{"compound": "Ga3AlN2AsP", "space_group": "Cm", "method": "DFT (LDA)", "mixing enthalpy with respect to Cmm2 Ga3AlN2P2 and Cmm2 Ga3AlN2As2 [meV per atom]": 4.540}